Computed values

We ran BLYP on LiO in P42/mmc (on the lattice of AgO) and found that its (ρλ)_ab is 14.18 10⁻¹⁶ Ω m² and its c-axis resistivity–mean free path product is 6.290 10⁻¹⁶ Ω m². When Ag3Pt in I4/mmm is calculated with r2SCAN meta-GGA, the (ρλ)_ab is 11.87 10⁻¹⁶ Ω m² and the c-axis resistivity–mean free path product is 11.80 10⁻¹⁶ Ω m². When AgSb2 in P-3m1 (on the lattice of CdSb2) is calculated with DFT (PBEsol), the (ρλ)_ab is 10.56 10⁻¹⁶ Ω m² and the c-axis resistivity–mean free path product is 14.23 10⁻¹⁶ Ω m². We ran r2SCAN meta-GGA on ScZn₂Si in P4/mmm, no. 123 and found that its (ρλ)_ab is 12.05 10⁻¹⁶ Ω m² and its c-axis resistivity–mean free path product is 16.65 10⁻¹⁶ Ω m². When body-centered cubic Nb (biaxially strained by -1% in the (001) plane) is calculated with r2SCAN meta-GGA, the (ρλ)_ab is 3.907 10⁻¹⁶ Ω m², the c-axis resistivity–mean free path product is 3.988 10⁻¹⁶ Ω m², the strain energy per atom is 3.049 meV/atom and the avg. in-plane stress (+ = tension) is -2.560 GPa. We ran r2SCAN meta-GGA on CaScTeSe in R3m, no. 160 (lattice fixed to that of CaYTeSe) and found that its (ρλ)_ab is 17.12 10⁻¹⁶ Ω m² and its c-axis resistivity–mean free path product is 35.76 10⁻¹⁶ Ω m². We ran r2SCAN meta-GGA on AuPd₂Sn in I4̄m2, no. 119 and found that its (ρλ)_ab is 11.85 10⁻¹⁶ Ω m² and its c-axis resistivity–mean free path product is 9.250 10⁻¹⁶ Ω m². We ran DFT (PBEsol) on ZrAgPdAl in I-4m2 (on the lattice of ZrRhPdAl) and found that its (ρλ)_ab is 18.05 10⁻¹⁶ Ω m² and its c-axis resistivity–mean free path product is 28.56 10⁻¹⁶ Ω m². We ran DFT (PBEsol) on YPd2CuGa2 in P-3m1 and found that its (ρλ)_ab is 9.255 10⁻¹⁶ Ω m², its c-axis resistivity–mean free path product is 12.75 10⁻¹⁶ Ω m², its ν (Hill average) is 0.407, its v_L (polycrystal) is 4.190 km s⁻¹, its S-wave velocity of the polycrystalline material is 1.659 km s⁻¹ and its Debye temperature Θ_D from the average sound velocity is 219.1 K. We ran DFT (PBEsol) on CaZnCuGe₂ in I4̄m2, no. 119 and found that its (ρλ)_ab is 17.32 10⁻¹⁶ Ω m², its c-axis resistivity–mean free path product is 23.94 10⁻¹⁶ Ω m², its ν (Hill average) is 0.254, its v_L (polycrystal) is 4.869 km s⁻¹, its S-wave velocity of the polycrystalline material is 2.795 km s⁻¹ and its Debye temperature Θ_D from the average sound velocity is 355.2 K. When SrPdAlSi₂ in I4̄m2, no. 119 is calculated with DFT (PBEsol), the (ρλ)_ab is 18.36 10⁻¹⁶ Ω m², the c-axis resistivity–mean free path product is 26.09 10⁻¹⁶ Ω m², the ν (Hill average) is 0.251, the v_L (polycrystal) is 5.846 km s⁻¹, the S-wave velocity of the polycrystalline material is 3.370 km s⁻¹ and the Debye temperature Θ_D from the average sound velocity is 423.5 K. When YAu2Al3 in P6/mmm is calculated with DFT (PBEsol), the (ρλ)_ab is 13.91 10⁻¹⁶ Ω m², the c-axis resistivity–mean free path product is 18.12 10⁻¹⁶ Ω m², the ν (Hill average) is 0.290, the v_L (polycrystal) is 4.700 km s⁻¹, the S-wave velocity of the polycrystalline material is 2.554 km s⁻¹ and the Debye temperature Θ_D from the average sound velocity is 321.9 K. We ran BEEF-vdW on SrMgAg₂ in R3̄m, no. 166 and found that its (ρλ)_ab is 11.02 10⁻¹⁶ Ω m² and its c-axis resistivity–mean free path product is 21.20 10⁻¹⁶ Ω m². We ran r2SCAN meta-GGA on Mo₃In in P4/mmm, no. 123 (lattice fixed to that of Ta₃In) and found that its (ρλ)_ab is 13.87 10⁻¹⁶ Ω m² and its c-axis resistivity–mean free path product is 23.02 10⁻¹⁶ Ω m². When TiRuSi in I4mm, no. 107 is calculated with DFT (PBEsol), the (ρλ)_ab is 16.97 10⁻¹⁶ Ω m² and the c-axis resistivity–mean free path product is 14.78 10⁻¹⁶ Ω m². When TiPtAuLi in I4̄m2, no. 119 is calculated with r2SCAN meta-GGA, the (ρλ)_ab is 8.382 10⁻¹⁶ Ω m² and the c-axis resistivity–mean free path product is 8.359 10⁻¹⁶ Ω m². We ran r2SCAN meta-GGA on ordered In₀.₅Al₀.₅Zn in P4/mmm, no. 123 (lattice fixed to that of InAlSn₂) and found that its (ρλ)_ab is 6.873 10⁻¹⁶ Ω m² and its c-axis resistivity–mean free path product is 9.691 10⁻¹⁶ Ω m². When PtAu₂In in P4/mmm, no. 123 is calculated with DFT (PBEsol), the (ρλ)_ab is 9.353 10⁻¹⁶ Ω m² and the c-axis resistivity–mean free path product is 10.75 10⁻¹⁶ Ω m². We ran DFT (PBEsol) on TiAl3-type TaNi₃ and found that its (ρλ)_ab is 12.12 10⁻¹⁶ Ω m² and its c-axis resistivity–mean free path product is 15.69 10⁻¹⁶ Ω m². We ran r2SCAN meta-GGA on RuPt2Zn in P4/mmm and found that its (ρλ)_ab is 7.818 10⁻¹⁶ Ω m² and its c-axis resistivity–mean free path product is 7.061 10⁻¹⁶ Ω m². When Ta₃VMo₂ in P4/mmm, no. 123 is calculated with DFT (PBEsol), the (ρλ)_ab is 5.262 10⁻¹⁶ Ω m², the c-axis resistivity–mean free path product is 7.966 10⁻¹⁶ Ω m², the ν (Hill average) is 0.364, the v_L (polycrystal) is 4.840 km s⁻¹, the S-wave velocity of the polycrystalline material is 2.235 km s⁻¹ and the Debye temperature Θ_D from the average sound velocity is 297.4 K. We ran r2SCAN meta-GGA on Ti₂CuAl in P4/mmm, no. 123 and found that its (ρλ)_ab is 5.828 10⁻¹⁶ Ω m² and its c-axis resistivity–mean free path product is 14.28 10⁻¹⁶ Ω m². When MgHf2C in R3m is calculated with r2SCAN meta-GGA, the (ρλ)_ab is 12.25 10⁻¹⁶ Ω m², the c-axis resistivity–mean free path product is 28.80 10⁻¹⁶ Ω m² and the energy difference ΔE with respect to the P63/mmc phase is 9.96 meV/atom. We ran DFT (PBEsol) on Co₂GaGe₂ in P3̄m1, no. 164 and found that its (ρλ)_ab is 13.78 10⁻¹⁶ Ω m², its c-axis resistivity–mean free path product is 27.26 10⁻¹⁶ Ω m², its ν (Hill average) is 0.315, its v_L (polycrystal) is 5.428 km s⁻¹, its S-wave velocity of the polycrystalline material is 2.821 km s⁻¹ and its Debye temperature Θ_D from the average sound velocity is 396.2 K. We ran DFT (PBEsol) on Zr₃MoCu₂ in P4/mmm, no. 123 and found that its (ρλ)_ab is 10.28 10⁻¹⁶ Ω m², its c-axis resistivity–mean free path product is 15.52 10⁻¹⁶ Ω m², its ν (Hill average) is 0.375, its v_L (polycrystal) is 4.816 km s⁻¹, its S-wave velocity of the polycrystalline material is 2.155 km s⁻¹ and its Debye temperature Θ_D from the average sound velocity is 279.8 K. We ran r2SCAN meta-GGA on NbPd in P4/nmm, no. 129 and found that its (ρλ)_ab is 8.532 10⁻¹⁶ Ω m² and its c-axis resistivity–mean free path product is 15.81 10⁻¹⁶ Ω m². We ran DFT (PBEsol) on Nb₂GaC in R3̄m, no. 166 and found that its (ρλ)_ab is 11.81 10⁻¹⁶ Ω m² and its c-axis resistivity–mean free path product is 11.75 10⁻¹⁶ Ω m². We ran r2SCAN meta-GGA on Pt₂CuZn in P4/mmm, no. 123 and found that its (ρλ)_ab is 9.860 10⁻¹⁶ Ω m² and its c-axis resistivity–mean free path product is 9.243 10⁻¹⁶ Ω m². When Hf₂IrAl₃ in R3̄m, no. 166 is calculated with DFT (PBEsol), the (ρλ)_ab is 15.62 10⁻¹⁶ Ω m², the c-axis resistivity–mean free path product is 12.48 10⁻¹⁶ Ω m², the ν (Hill average) is 0.245, the v_L (polycrystal) is 5.265 km s⁻¹, the S-wave velocity of the polycrystalline material is 3.060 km s⁻¹ and the Debye temperature Θ_D from the average sound velocity is 397.7 K. When ZrAuGa in P63mc is calculated with DFT (PBEsol), the (ρλ)_ab is 32.17 10⁻¹⁶ Ω m², the c-axis resistivity–mean free path product is 28.86 10⁻¹⁶ Ω m², the ν (Hill average) is 0.284, the v_L (polycrystal) is 4.571 km s⁻¹, the S-wave velocity of the polycrystalline material is 2.509 km s⁻¹ and the Debye temperature Θ_D from the average sound velocity is 317.1 K. When Zr₂Ir in I4/mmm, no. 139 is calculated with r2SCAN meta-GGA, the (ρλ)_ab is 14.74 10⁻¹⁶ Ω m² and the c-axis resistivity–mean free path product is 11.21 10⁻¹⁶ Ω m². We ran r2SCAN meta-GGA on La₂NiZn in R3m, no. 160 and found that its (ρλ)_ab is 16.79 10⁻¹⁶ Ω m² and its c-axis resistivity–mean free path product is 29.25 10⁻¹⁶ Ω m².